Within r2SCAN ΔSCF, fluorine at an interstitial site adjacent to fluorine at an interstitial site in gallium nitride (charge -2, atom: N with 4 Ga at 1.87 to 2.05 Å, 2.5 Å from the defect) (remark: such values missed their lab check) is found to have a ΔEB(N 1s) relative to the perfect crystal of -2.32 eV, an initial-state contribution to the N 1s core-level shift relative to the perfect crystal of -2.40 eV and a core-hole screening component of the nitrogen 1s XPS chemical shift vs. the defect-free crystal of 0.08 eV.
An O atom (in C2H3O2; bonded to C, and to In of the surface) of reacted acetic acid (split into C2H3O2 (on In and Zn) and H (on O)) on bare, unpassivated amorphous InGaZnO4 (surface coverage 0.86 nm⁻²) was studied in r2SCAN ΔSCF on r2SCAN+rVV10 geometries (remark: not checked against measurements; one small patch, and a learned potential made the glass; other products may be lower), where its O 1s core-level shift (CLS) from the line of O bound to C in gas-phase AcOH equals -0.20 eV, its O 1s initial-state shift vs. C-bound O in AcOH(g) equals 1.60 eV and its O 1s final-state shift (screening part only) vs. C-bonded O in AcOH(g) equals -1.80 eV.
Within DFT-r2SCAN, substitutional zinc on the lanthanum site in hexagonal lanthanum oxide in P-3m1, no. 164 (spin magnetic moments of 2 and 1 μB in charge states +1 and 0, respectively) (remark: the same atoms are lower as another defect; the host also self-traps holes; such energies were too low in their lab check) is found to have an E_opt (vertical), hole photoionization to the valence band from charge +1 of 1.05 eV.
the reaction Mo(N(CH3)2)4* → Mo(N(CH3)2)3* + N(CH3)2* on Mo(110) precovered with 4.6 NH per nm² (supercell area of 1.75 nm²) was studied in r2SCAN+rVV10//rev-vdW-DF2 (remark: the same calculation in rev-vdW-DF2 missed its lab check on clean surfaces' barriers), where its barrier height from the adsorbed reactant to the transition state equals 0.00 eV, its ETS − E(gas-phase reactant) equals -3.16 eV and its change in transition-state energy from the clean surface, with both energies relative to the gas equals 1.19 eV.
Within HSE06 on r2SCAN geometries, an O atom (bonded to 2 In and 1 Ga; 2.92 Å from the defect) at interstitial H (charge -1; as a hydroxyl; nearest metals In at 2.4 Å, In at 2.5 Å, In at 2.6 Å, Ga at 2.8 Å and In at 3.1 Å) in amorphous In-Ga-O with In:Ga = 2:1 (remark: such values missed their lab check; a learned potential made the glass; the structure isn't a minimum in HSE06; it may ionize in a larger cell; metals trap two of the electrons, and in HSE06 such forms are almost never as stable as charge +1) is found to have a C_Q (e²qQ/h) of ¹⁷O of 3.80 MHz.
gaseous Ru(OMe) (name: methoxoruthenium) was studied in ωB97M-V//ωB97X-D3(BJ) (remark: not checked against measurements; unsure, as CCSD(T) disagrees; a ground state's spin is unsure), where its EA_adiab equals 0.83 eV and its VDE (anion) equals 0.91 eV.
CHCHO(ads) → C2H2(ads) + O(ads) on the Rh(111) surface was studied in harmonic transition-state theory on r2SCAN+rVV10//rev-vdW-DF2 (remark: the same calculation in rev-vdW-DF2 missed its lab check on barriers; the slab's lower magnetic state isn't used), where its log10 of the rate constant of the forward reaction in s⁻¹ at 200 °C equals -0.5, its log10 of the rate constant of the forward reaction in s⁻¹ at 300 °C equals 1.8, its log10 of the rate constant of the forward reaction in s⁻¹ at 400 °C equals 3.4 and its log₁₀(k_−1/s⁻¹), reverse step, per site with θ = 1 for each reacting adsorbate, T = 300 °C equals -1.7.
interstitial H near the interface of ZrO2/SiO2 on Si(001) (1.7 Å into the amorphous SiO2 from interface 1, the upper (001) face of Si against SiO2, bonded to 1 O at charge +1, bonded to 1 Si at charge -1, Fermi level at the VBM of Si, against H2 molecules) was studied in DFT-HSE06 (remark: one site in one model; probably a metastable form; not checked against measurements), where its formation energy of the +1 charge state equals 0.69 eV and its formation energy of the 0 charge state equals 2.42 eV.
Within DFT-PBEsol, the band of the symmetric N-H stretch of weakly hydrogen-bonded NH2 bonded to Si (one mode per cell) on amorphous Si3N4 surface terminated with 4.3 NH2 and 4.3 NH groups per nm² (1.2 nm² surface cell) (remark: not checked against measurements; one small patch, and a learned potential made the glass; rough, from few k-points) is found to have an IIR per cell (in-plane, x + y) of 95 km/mol.
the SiF3/Ir(211) adsorption system was studied in rev-vdW-DF2, where its shortest adsorbate-to-substrate Si–Ir bond distance equals 2.33 Å and its longest F–Si bond in the adsorbed species equals 1.65 Å.
Within DFT-r2SCAN, an In atom (bonded to 6 O at 2.09 to 2.25 Å) in amorphous In-Ga-Zn oxide (In:Ga:Zn = 10:1:1) (defect-free, quenched sample 2) (remark: such values missed their lab check, which had only other elements; a learned potential made the glass) is found to have a ¹¹⁵In NMR quadrupolar coupling parameter C_Q of 134 MHz and a quadrupolar asymmetry of 0.82.
Within DFT-r2SCAN, an interstitial N2 molecule in amorphous Ga2O3 (at a site beside a void where it rests at charge 0 as an N2 molecule, with N bonded to no metal, and N bonded to no metal, Fermi level at the conduction band minimum, against N2 gas) (remark: a learned potential made the glass; not checked against measurements; without dispersion; one site in one model) is found to have an energy required to form the defect in charge state 0 of -0.01 eV.